formula  symmetry  case  method  remark  result  experiment
Pt2GeSi  Pmma  (100) surface, 9.9 Å film  PBE  -  E_surf 0.5 J/m^2  -
CuZn2As2O8  P-1  (001) surface, 12.6 Å film  PBEsol0  -  largest on-site spin moment 0.749 μ_B  -
GaTe  -  sheet  r²SCAN  -  VBM depth below vacuum 5.2 eV  -
AlGaO6Y2  #148  -  PBE  doubtful: the cell is unstable against strain in DFT  shear modulus (VRH average) 69.41 GPa; E_VRH 183.6 GPa; Poisson's ratio (Hill) 0.323; vL (polycrystal) 6.870 km/s; transverse acoustic velocity vT in polycrystalline form 3.516 km/s; Debye temperature (elastic) 527.9 K  -
TiTaRu2Al2  Pmm2  -  PBE  -  DOS within ~0.4 eV of EF 0.527 states/eV per atom  -
AlInSeTe  -  2D sheet  HSE06  doubtful  VBM depth below vacuum 5.7 eV  -
ZnZr  #51  -  PBEsol  doubtful: the cell and its end members may not have kept one structure  mixing enthalpy (reference states: Zr and Zn, both in space group P63/mmc) -298.8 meV per atom  -
rhombohedral Bi2Se3  R-3m  sheet, 2 layers  rev-vdW-DF2  -  electron affinity 5.3 eV  -
AlCuIn(1 1 0) slab  #216  film thickness 10.8 Å  PBE  -  vacuum work function 4.4 eV  -
Hf3SSe7Ta  -  2D sheet  PBE  -  vacuum work function 5.0 eV  -
LiP5(1 0 0) slab  #33  film thickness 5.3 Å  PBEsol  -  VBM depth below vacuum 4.6 eV  -
tetragonal germanium oxide(1 0 1) slab  -  film thickness 9.7 Å  r²SCAN  -  VBM depth below vacuum 7.8 eV  -
FeNiPt(11-20) slab  #156  film thickness 5.3 Å  LDA  doubtful: it includes the strain energy of another functional's geometry  E_surf 2.8 J/m^2  -
α-ditantalum carbide  -  -  optB88-vdW  -  DOS within ~0.4 eV of EF 0.281 states/eV per atom  -
rhombohedral caesium germanium bromide(11-20) slab  #160  film thickness 4.0 Å  PBE  -  E_surf 0.1 J/m^2  -
B33 NiZr(0 0 1) slab  #63  film thickness 6.1 Å  EAM (force field)  -  E_surf 2.0 J/m^2  -
Hf2Ta3NbC6  Pm  F substituting for C (site 2 of 6), 1 in 12  r²SCAN  -  DOS within ~0.4 eV of EF 0.271 states/eV per atom  -
HfO2  Pca21  (100) surface, 10.4 Å film  HSE06@PBE  doubtful: a label or description may not fit the structure that was computed  calculated band-gap energy 6.0 eV  bulk HfO2 (phase not stated): band gap = 5.6 eV
PtSe4Sn  #164  -  PBE+D3(BJ)  -  DOS within ~0.4 eV of EF 0.214 states/eV per atom  -
In2Ga2S2TeSe  P31m  -  PET-OMat-S+D3(BJ) (machine-learned potential)  -  formation energy per atom -0.5 eV atom⁻¹  -
Bi3SbTe6  #8  2D sheet, layer number N = 1  LDA  -  electron affinity 4.4 eV  -
tetratantalum hafnium pentacarbide (HfTa4C5)  #12  (1 0 0) face, film thickness 13.7 Å  PBEsol  -  DOS within ~0.2 eV of EF 0.325 states/eV per atom  -
ordered In0.5Ga0.5Se  #156  2D sheet, 4-layer-thick film  HSE06  -  calculated lowest direct band-gap energy E_dir 1.384 eV  -
GaIn2O6Sc  #146  -  PBEsol  -  hole eff. mass (directional harmonic avg.) 1.957 mₑ; shear modulus (VRH average) 70.99 GPa; E_VRH 188.2 GPa; elastic stiffness coefficient c11 305.1 GPa; elastic stiffness coefficient c12 156.8 GPa; elastic stiffness coefficient c13 118.5 GPa  -